monoclinic Ag₅HgSn₂ (space group Pm), arsenic substituting for tin (AsSn) (site 1 of 2), 1 in 8
functional: PET-MAD-S 1.6 (machine-learned potential)
substitutional energy: 0.4 eV

SiGe (space group Iba2), Sn substituting for Ge, 1 in 16
functional: DFT (PBE)
substitutional energy: 0.3 eV